Calculated properties

B2 BeTi | PW91 | calculated band gap: 0.00 eV
ordered Si0.5Ge0.5 (R3m, #160) | HSE | calculated band gap: 1.05 eV [experiment: Si0.5Ge0.5 (alloy, amorphous): optical gap 1.45 eV (film, hydrogenated a-Si,Ge:H, about 50 at.% Ge, glow discharge, Tauc plot)]
InAl2GaPAs3 (Pm, #6), +1.5% biaxial strain in the (001) plane | HSE06@PBE | calculated band gap: 1.71 eV
CuPt-ordered GaAlAs2 (R3m) | WC | calculated band gap: 0.56 eV
PbRuO3 (I4/mcm) | revPBE | calculated band gap: 0.00 eV
SiO2 (P6222), +3% biaxial strain in the (0001) plane | GGA-PBEsol | calculated band gap: 5.33 eV [experiment: unstrained SiO2 (quartz, P3121): band gap 9.0 eV (approximate)]
TiNb (P3m1, #156) | rev-vdW-DF2 | calculated band gap: 0.00 eV
ScGa2In3N6 (C2/m) | DFT-LDA | calculated band gap: 1.35 eV
InYAl2N4 (Cm, #8) | r²SCAN | calculated band gap: 1.95 eV
ScSb3SeTe5 (Pm, #6) | HSE | calculated band gap: 0.72 eV
Ti2MnCN2 (P3m1, #156) | GGA-PBE | calculated band gap: 0.00 eV
ordered Hf0.5Zr0.5Se2 (R-3m, #166) | DFT-LDA | calculated band gap: 0.00 eV